{"compound": "Rh5Sn3", "space_group": "Cmmm, orthorhombic", "method": "r²SCAN", "near-Fermi-level density of states (DOS, window half-width ≈ 0.2 eV) [states/eV per atom]": 0.528}
{"compound": "Ti2Mo", "space_group": "Fmmm", "system": "on the lattice of V2Mo", "method": "r²SCAN", "near-Fermi-level density of states (DOS, window half-width ≈ 0.2 eV) [states/eV per atom]": 1.326, "average v_F [10⁵ m/s]": 3.285, "unscreened plasma energy averaged over polarisation directions [eV]": 6.214, "direction-averaged ρλ [10⁻¹⁶ Ω m²]": 5.609}
{"compound": "LaCu4Ga", "space_group": "Cmmm", "method": "r²SCAN", "near-Fermi-level density of states (DOS, window half-width ≈ 0.2 eV) [states/eV per atom]": 0.460, "unscreened plasma energy averaged over polarisation directions [eV]": 5.072, "direction-averaged ρλ [10⁻¹⁶ Ω m²]": 11.50}
{"compound": "ordered Nb2.5Ta0.5Sn", "space_group": "P-4m2, tetragonal", "method": "TM", "near-Fermi-level density of states (DOS, window half-width ≈ 0.2 eV) [states/eV per atom]": 1.235}
{"compound": "Nb3Ti4Mo", "space_group": "P4/mmm, tetragonal", "method": "r2SCAN+SOC", "near-Fermi-level density of states (DOS, window half-width ≈ 0.2 eV) [states/eV per atom]": 1.728}
{"compound": "LaFeGa5", "space_group": "P4/mmm, tetragonal", "system": "on the lattice of ScFeGa5", "method": "r²SCAN", "near-Fermi-level density of states (DOS, window half-width ≈ 0.2 eV) [states/eV per atom]": 0.435}
{"compound": "Ta3Tl", "space_group": "P4/mmm, tetragonal", "system": "at 4.5 GPa", "method": "r2SCAN+rVV10+SOC", "near-Fermi-level density of states (DOS, window half-width ≈ 0.2 eV) [states/eV per atom]": 0.489, "average v_F [10⁵ m/s]": 3.760}
{"compound": "1T-TiS2", "system": "+2.4% shear strain between [1-100] and [11-20]", "method": "LDA", "near-Fermi-level density of states (DOS, window half-width ≈ 0.2 eV) [states/eV per atom]": 0.186, "average v_F [10⁵ m/s]": 2.879, "energy relative to the unstrained structure [meV per atom]": 1.951, "τ [GPa]": 1.518}
{"compound": "Nb3In", "space_group": "Cmmm, orthorhombic", "method": "HSE06", "near-Fermi-level density of states (DOS, window half-width ≈ 0.2 eV) [states/eV per atom]": 0.751, "average v_F [10⁵ m/s]": 4.993}
{"compound": "ordered Zr2Ge0.5Si0.5", "space_group": "I422, tetragonal", "system": "-4.5% biaxial strain in the (100) plane", "method": "HSE06", "near-Fermi-level density of states (DOS, window half-width ≈ 0.2 eV) [states/eV per atom]": 0.331, "energy relative to the unstrained structure [meV per atom]": 74.34, "half-trace of the in-plane stress tensor (compression negative) [GPa]": -14.57}
{"compound": "Mg6Ir2Au", "space_group": "P-3m1, trigonal", "method": "HSE06", "near-Fermi-level density of states (DOS, window half-width ≈ 0.2 eV) [states/eV per atom]": 0.345}
{"compound": "In2Ga3N3Sb2", "space_group": "R3m, rhombohedral", "method": "SOGGA", "remark": "doubtful", "near-Fermi-level density of states (DOS, window half-width ≈ 0.2 eV) [states/eV per atom]": 0.212}